First-principles data

SrCa2YPd (#10), gold atom occupying a palladium lattice site (Au(Pd)), site fraction 1/6 by DFT-r2SCAN -> average DOS within approximately ±0.4 eV of the Fermi level 0.891 states/eV per atom
CdHg2Se2Te (#36), (110) facet, thickness t = 6.6 Å by DFT-HSE06 (remark: doubtful: it includes the strain energy of another functional's geometry) -> surface energy per unit area 0.18 J m-2
YMnGeO5 (P-1), neutral Mn-on-Ge antisite, 32-atom cell by r2SCAN+rVV10 -> net spin magnetic moment per cell 5 μ_B, largest single-site spin moment (m_max) 3.395 μ_B
Zr5NO2, (110) slab, roughly 10 angstroms thick, using the ordered phase's crystallographic axes by DFT-r2SCAN -> average DOS within approximately ±0.2 eV of the Fermi level 0.613 states/eV per atom
InGa2AlAs4 (#6), neutral arsenic monovacancy (V(As)) (next to 2 Al, 1 Ga and 1 In), supercell size: 32 atoms by revTPSS (remark: doubtful: the moment doesn't fit the electron count, so bands are partly filled on this k-mesh) -> net spin magnetic moment per cell 0.664 μ_B, largest single-site spin moment (m_max) 0.048 μ_B
rutile-like CoC4N6, selenium atom occupying a nitrogen lattice site (Se(N)) (next to 1 C), site fraction 1/24 by DFT-HSE06 -> calculated max. energy gap near EF 2.301 eV, calculated gap between the highest occupied and lowest unoccupied levels 2.301 eV, net spin magnetic moment per cell 5 μ_B, largest single-site spin moment (m_max) 1.556 μ_B
TiNb (Pm-3m), (110) surface, 4.6 Å film by DFT (LDA) -> average DOS within approximately ±0.2 eV of the Fermi level 1.575 states/eV per atom
Ta6Nb2CN3 (#10), molybdenum atom occupying a niobium lattice site (Mo(Nb)), site fraction 1/4 by DFT-PBEsol -> energy of substitution 0.90 eV
LaZrPd2Sb2, (11-20) film, about 9 Å thick (on the ordered crystal's own axes), with Ce for the outermost La by DFT-r2SCAN (remark: doubtful: the cells may be in different spin or electronic states, so their differences needn't come from the stated change) -> E_vac − EF 3.78 eV
CoPt2Ni3 (#164) by SevenNet-0 (machine-learned potential) -> c44 52.33 GPa, ν (Hill average) 0.378, longitudinal sound speed in the polycrystalline material 5.061 km/s, polycrystalline transverse sound velocity 2.242 km/s, ΘD (elastic) 323.1 K
Mg2IrAl3 (#194), neutral antisite aluminum on the magnesium sublattice (Al(Mg)), supercell size: 36 atoms by DFT-PBEsol -> average DOS within approximately ±0.4 eV of the Fermi level 0.390 states/eV per atom
CaIrO3-type MgGeO3, iron atom occupying a germanium lattice site (Fe(Ge)), dopant: Fe, 25% by DFT-PBEsol -> unit-cell edge length a 2.818 Å, lattice parameter b 9.304 Å, cell length c 6.927 Å, mean dopant–neighbour distance over the 6 closest atoms 1.889 Å, volumetric strain based on volume per atom -1.028 %
CeGaO3 (Pnma), (100) surface, 8.2 Å film by DFT-PBEsol -> average nearest-neighbor distance ⟨dNN⟩ 2.040 Å, film thickness (nucleus to nucleus) 7.329 Å, shortest interatomic distance 1.916 Å
Ga4BP5 (#160), (11-20) facet, thickness t = 7.4 Å by optB86b-vdW -> ionization potential (IP) 5.50 eV
Ba2IrO4 (#139), sulfur atom occupying an oxygen lattice site (S(O)) (next to 1 Ir), site fraction 1/20 by HSE12s -> average DOS within approximately ±0.4 eV of the Fermi level 0.349 states/eV per atom
CaTl2PbBr6 (R3) by DFT-PBEsol -> Voigt–Reuss–Hill shear modulus 5.42 GPa, Hill Young's modulus EH 15.01 GPa, c11 33.07 GPa, c12 23.42 GPa, c13 18.30 GPa, c33 21.18 GPa